Simulation summary

Ca2SiS4(010) in Fddd, #70, slab thickness = 11.9 Å | PBEsol | surface energy γ: 0.67 J/m²
W2Mo in Cmcm, (001) surface, 6.7 Å film | EAM (force field) | surface energy γ: 2.43 J/m²
Bi3SbTe6(010) in P21/m, #11, slab thickness = 8.6 Å | BEEF-vdW (remark: doubtful: it includes the strain energy of another functional's geometry) | surface energy γ: 0.24 J/m²
MgPd2Cu(110) in Fm-3m, #225, slab thickness = 4.3 Å | EAM (force field) | surface energy γ: 0.77 J/m²
Cu2SiSSe2(100) in Cmc21, #36, slab thickness = 11.4 Å | LDA (remark: doubtful: it includes the strain energy of another functional's geometry) | surface energy γ: 0.32 J/m²
Cu3Au-type NbIr3(311), slab thickness = 4.7 Å | PET-MAD-S 1.6 (machine-learned potential) | surface energy γ: 3.20 J/m²
V3Cr2(001) in I4/mmm, #139, slab thickness = 7.3 Å | PBEsol | surface energy γ: 2.92 J/m²
InGaTe2 in I4/mcm, (101) surface, 10.4 Å film | r2SCAN (remark: doubtful: it includes the strain energy of another functional's geometry) | surface energy γ: 0.35 J/m²
CaLaCo4P4(101) in P4/mmm, #123, slab thickness = 7.1 Å | vdW-DF-C09 (remark: doubtful: it includes the strain energy of another functional's geometry) | surface energy γ: 1.64 J/m²
ZrSSe(010) in Pnma, #62, slab thickness = 5.8 Å | PET-MAD-S 1.6 (machine-learned potential) | surface energy γ: 1.00 J/m²
GaAl2B2N5(010) in Imm2, #44, slab thickness = 7.1 Å | LDA (remark: doubtful: it includes the strain energy of another functional's geometry) | surface energy γ: 3.08 J/m²
NaAsS2 in C2/c, (001) surface, 8.2 Å film | r2SCAN | surface energy γ: 0.16 J/m²